* diamond cubic Si in Fd-3m, (111) surface, 9.4 Å film, hydrogen-capped: DFT-PBEsol ionization potential 4.78 eV
* ThAu in Cmcm, Hf substituting for Th, 1 in 12: PET-OMat-S (machine-learned potential) substitution energy 0.71 eV
* thortveitite-type Y2Si2O7: DFT-PBE (remark: doubtful: it includes the strain energy of another functional's geometry) energy of formation -3.26 eV per atom
* MgZnO2 in P-4m2, Ag atom occupying a Mg lattice site, 1 in 8: DFT-PBE lattice constant a 3.321 Å, lattice constant c 4.517 Å, mean distance from the doped site to its 4 nearest neighbours 2.221 Å, change in volume per atom 1.713 %
* Ti2GeSi3 in C2221: DFT-PBEsol density of states within about 0.4 eV of the Fermi level 0.351 states/eV per atom
* SrLaGaO4(100) in I4mm, 7.7 Å film: DFT-PBE ionization potential 4.38 eV
* MgCdGe2As4 in I-4: PET-OMat-S (machine-learned potential) energy of formation -0.17 eV per atom
* TiNbAl6 in C2/m, neutral Ti-on-Al antisite defect (next to 8 Al, 3 Nb and 1 Ti), 24-atom cell, from the pure elements: DFT-r2SCAN (remark: doubtful: it includes the strain energy of another functional's geometry) defect formation energy 0.93 eV